Simulation summary

Ba2AgZn7 [P-4m2, #115] | r²SCAN+D4 | average DOS within approximately ±0.4 eV of the Fermi level 0.572 states/eV per atom
Ir3Ni4 [I4/mmm, #139], neutral N interstitial defect, 35-atom cell | r2SCAN | average DOS within approximately ±0.4 eV of the Fermi level 1.283 states/eV per atom
Sr2RhZn [R3m, #160], (11-20) slab, 6.5 Å film | MACE-MPA-0 (machine-learned potential) | E_surf 0.58 J m-2
Ag2CdGeS4 [Pna21, #33], Pb dopant on a Ge site, 1 in 4 | HSE06 | a-axis lattice constant 13.99 Å | b-axis length 8.176 Å | length of lattice vector c 6.684 Å | average bond length at the dopant site (4 nearest neighbors) 2.492 Å | ΔV/V (per-atom volumes) 2.348 %
Sr4Mg3Zn2 [C2/m, #12] | PBEsol | volume 32.1 Å^3/atom
CaIrIn4 [Pmma, #51], (001) slab, 22.3 Å film | HSEsol | average DOS within approximately ±0.2 eV of the Fermi level 0.345 states/eV per atom
Hf2Zr2NbN5 [I4mm, #107], (110) slab, 4.5 Å film | HSE03 (remark: doubtful: it includes the strain energy of another functional's geometry) | E_surf 1.53 J m-2
YSc2Al6 [P6/mmm], (10-10) surface, 13.4 Å film | HSE06 | workfunction 4.46 eV
LaCo2SiP [I4mm, #107] | MACE-MPA-0 (machine-learned potential) | modulus of rigidity (Hill average) 64.64 GPa | isotropic Young's modulus in the Voigt–Reuss–Hill (VRH) scheme 163.4 GPa | second-order elastic constant C11 237.5 GPa | second-order elastic constant C12 72.85 GPa | second-order elastic constant C13 90.92 GPa | second-order elastic constant C33 115.6 GPa
Bi2Se3 [P21/m], (100) surface, 14.4 Å film | WC | ionization energy 5.59 eV
Au7Ag2 [P-31m, #162], neutral Au vacancy (next to 2 Ag and 10 Au), 27-atom cell, Au-rich | HSE06 (remark: doubtful: it includes the strain energy of another functional's geometry) | formation enthalpy 0.69 eV
Sn3Si5C4Ge4 [Cm] | r2SCAN | average nearest-neighbor distance around Si (CN = 2) 1.938 Å | average nearest-neighbor distance around Sn (CN = 2) 2.260 Å
Pd2Au3Sn2 [C2/m], (001) surface, 7.7 Å film | PBEsol | average DOS within approximately ±0.2 eV of the Fermi level 0.426 states/eV per atom
PtCu3 [P63/mmc, #194], (0001) slab, 10.6 Å film | HSE06 (remark: doubtful: it includes the strain energy of another functional's geometry) | E_surf 1.41 J m-2
titanium(II) selenide (TiSe) [Pnma, #62], (110) slab, 6.0 Å film | r²SCAN+SOC | workfunction 3.87 eV
TaFeIrAl [I-4m2, #119], Sn dopant on an Al site, 1 in 8 | PBEsol | a-axis lattice constant 4.309 Å | length of lattice vector c 6.110 Å | average bond length at the dopant site (8 nearest neighbors) 2.696 Å | ΔV/V (per-atom volumes) 1.478 %
1T-Li2NiO2, (0001) slab, 14.8 Å film | LDA+U+SOC (remark: doubtful: it includes the strain energy of another functional's geometry) | E_surf 0.58 J m-2
CsCuF3 [P4/mbm], (100) surface, 12.9 Å film | EV93 (remark: doubtful) | workfunction 4.99 eV
Rb4CuAu3O8 [Cm] | HSE06 | average nearest-neighbor distance around Cu (CN = 4) 1.828 Å | average nearest-neighbor distance around Au (CN = 4) 1.995 Å
PtCu6 [R-3, #148], neutral Cu vacancy, 28-atom cell | PBEsol | average DOS within approximately ±0.4 eV of the Fermi level 0.332 states/eV per atom
InAlPSb [P3m1, #156], neutral Al-on-Sb antisite defect, 36-atom cell | HSE06 | average DOS within approximately ±0.4 eV of the Fermi level 0.101 states/eV per atom
Mg2HgZn2Te5 [Imm2, #44], neutral Te vacancy (next to 2 Hg and 2 Zn), 30-atom cell | HSE06 | average outward movement of the atoms coordinating the defect site -0.255 Å | displacement d_max of the most displaced host atom 2.610 Å
Ti2GeO6 [C222, #21] | PBEsol | ρ 2.594 g cm⁻³ | avg. NN distance r_NN 1.770 Å | a-axis lattice constant 5.659 Å | b-axis length 9.686 Å | length of lattice vector c 6.174 Å | average nearest-neighbor distance around Ti (CN = 4) 1.804 Å
LaO2 [C2/m, #12], (010) slab, 4.1 Å film | LDA (remark: doubtful: it includes the strain energy of another functional's geometry) | E_surf 1.09 J m-2